Calculations on a 2D form of ordered GaTe0.5Se0.5 (P3m1) (4 layers) with PBE+D4 yield an EA of 4.1 eV. Calculations on a neutral N vacancy (site 8 of 8) in Hf2 N8 Si3 Zr1 (P1) (28-atom cell, from the pure elements) with DFT (PBE) (remark: doubtful: it includes the strain energy of another functional's geometry) yield a formation energy of 3.0 eV. With DFT (PBEsol), we obtain for a Se-for-S substitution in a sheet of S2 Si1 (1 in 24) a unit-cell edge length a of 3.352 Å, a thickness d from the bottommost to the topmost atom of 2.933 Å, an average distance from the impurity site to the 2 nearest atoms of 2.291 Å and a ΔA_atom/A_atom of 0.468 %. With DFT (PBE), we obtain for an O-for-N substitution (site 2 of 2) in delta-MoN (P63mc) (1 in 16) an energy of substitution of -1.1 eV.